Calculated properties

DFT-PBEsol gives Mg7In2 (space group P-31m) a bulk modulus B of 41 GPa.
DFT-PBEsol gives Ba2Mg6In (space group C2/m) a Hill-averaged shear modulus G_H of 11.70 GPa, a Young's modulus (Voigt–Reuss–Hill average) of 30.82 GPa, a Poisson's ratio from the Hill-averaged bulk and shear moduli of 0.317, an isotropic aggregate V_P of 3.605 km s⁻¹, a transverse acoustic velocity v_T in polycrystalline form of 1.865 km s⁻¹ and a θ_D from elastic constants of 201.4 K.
DFT-HSE06 gives the (010) surface of β-B2O3 (space group Cmc21) (9.2 Å film) a calculated minimum direct band gap of 8.489 eV.
TM predicts that the neutral K_i defect in K2Mn3S4 (space group P2/c) (simulation box of 36 atoms) (remark: not the ground state) has a total magnetic moment per cell of 59 μ_B and a max. atomic spin moment m_s of 4.289 μ_B.
DFT-PBEsol predicts that VMn2Ga (space group Fm-3m) (remark: doubtful) has a net magnetic moment μ of 0.49 μB per atom. As measured, it has a saturation moment per atom of 0.415 μB (L2_1).
SevenNet-0 (machine-learned potential) predicts that the Mn_Ir defect in NbIr (space group P4/mmm) (1 out of 16) has an energy of substitution of 1.56 eV.
HISS gives SrPt2Si (space group P3212) a N(E) within ~0.4 eV of E_F of 0.290 states/eV per atom.
optB88-vdW predicts that ScAuAg (space group P4/nmm) has a N(E) within ~0.2 eV of E_F of 0.338 states/eV per atom.
DFT-HSE06 predicts that the (110) surface of FeCoNi4 (space group Pmm2) (8.0 Å film) (remark: doubtful: it includes the strain energy of another functional's geometry) has a surface energy γ of 1.69 J/m².
r²SCAN+rVV10 predicts that the Ga_B defect in Sc2CrIr5B2 (space group P4/mbm) (1 out of 8) has a N(E) within ~0.4 eV of E_F of 0.379 states/eV per atom, a spin polarization around the Fermi energy of 53.87 %, a total magnetic moment per cell of 11.31 μ_B and a max. atomic spin moment m_s of 2.780 μ_B.
DFT-r2SCAN predicts that Ca4Rh3H12 (space group Im-3m) has a N(E) within ~0.4 eV of E_F of 0.136 states/eV per atom.
PET-OMat-S (machine-learned potential) predicts that Ta4V4Pd (space group Cm) has an atomic volume of 15.8 Å³ per atom.